1. WSi2, [001] step on the (110) surface, C11b structure, unreconstructed, one layer high: RPBE on rescaled PBEsol geometries (remark: the same calculation in r2SCAN+rVV10 missed its lab check) isolated-ledge energy per unit length extrapolated from vicinal surfaces with 4.5–11.3 Å wide terraces 99.8 meV/Å
2. TiN (Fm-3m), densely packed B-step with triangular microfacets on the Ti termination of the (111) surface, no reconstruction, monolayer-high: r2SCAN+rVV10 on rescaled PBEsol geometries (remark: this method missed its lab check; run without spin, though a magnetic state lies lower; the unreconstructed terrace may be unstable against steps) isolated-ledge energy per unit length extrapolated from vicinal surfaces with 6.0–13.8 Å wide terraces -224.8 meV/Å